First-principles data

Formula & Symmetry & Case & Theory & Quadrupolar coupling constant CQ of ¹¹⁵In [MHz] & η & N↑ − N↓ in the atom's Voronoi cell [electrons] & l = 0 projected spin population in the atom's PAW sphere [electrons] & Spin-up minus spin-down p occupation in the atom's PAW sphere [electrons] & d-orbital spin population in the atom's PAW sphere [electrons] \\
\hline
bixbyite indium oxide & Ia-3 & nitrogen-for-oxygen substitution complexed with an aluminum-for-indium substitution, charge 0, spin 1/2, on the In site with 6 O at a mean 2.18 Å, about C1 symmetry, nucleus: In with 5 O at 2.11 to 2.22 Å and 1 N at 2.47 Å, 2.47 Å from the atom with the most spin & DFT-HSE06 & -151 & 0.67 & 0.019 & -0.006 & 0.006 & 0.014 \\